Q: What does HSE06 give for NiRhAl2 in P3m1?
A: The ΔE_f is -0.32 eV atom⁻¹.

Task: estimate the r2SCAN+D3(BJ) result for SrYAgSe3 in Cmcm.
Answer: ΔE_f -1.77 eV atom⁻¹